intermetallic OsAl in Pm3̄m, #221, rhodium impurity atoms dissolved, rich limits set by the pure elements or spontaneous vacancies, ignoring other compounds by optB86b-vdW on r2SCAN geometries (remark: the same calculation in r2SCAN missed its lab check) -> equilibrium activation energy Q for diffusion via Os vacancies in the Os-rich limit, measured from its lowest-energy site 4.15 eV, activation energy for Os-vacancy-mediated diffusion at equilibrium under Al-rich conditions, referenced to the most stable site 3.41 eV